Calculated properties

Task: estimate the transition-state theory on HSE06-D3(BJ)//r²SCAN+rVV10 result for tetrakis(ethylmethylamido)hafnium adsorbed on a full inhibitor layer of butylphosphonic acid (bound by BuPO3H2 + OH* → PC4H10O3* + H2O; 3.4 per nm²), less one molecule per cell, on amorphous SiO2 with 4.1 OH per nm² (1.45 nm² cell, gas at 10 Pa) (remark: not checked against measurements; one patch of a glass that a learned potential made; the slab has a lower form; with estimated vibrations).
Answer: log10 of the equilibrium site occupancy (fraction of sites) by the intact molecule at 250 °C, neglecting reactions -6.5